First-principles data

| Formula | Space group | System | Theory | Absorption onset (α = 1 μm⁻¹) [eV] |
|---|---|---|---|---|
| K2SnI4 | C2/m | gap: HSE06, wavelength: 589, thickness: 500 | r2SCAN with independent particles and HSE06's gap, where absorption reaches 1 per μm | 2.68 |
| tetragonal CaLiTeI | P4/mmm | - | r2SCAN+rVV10 with independent particles and HSE06's gap, where absorption reaches 1 per μm | 3.01 |
| beta-GaSe | P63/mmc | - | r2SCAN with independent particles and vdW-DF-cx's gap, where absorption reaches 1 per μm | 1.53 |
| trigonal CdBaSbH | P$\bar{3}$m1 | - | r2SCAN with independent particles and r2SCAN's gap, where absorption reaches 1 per μm | 1.18 |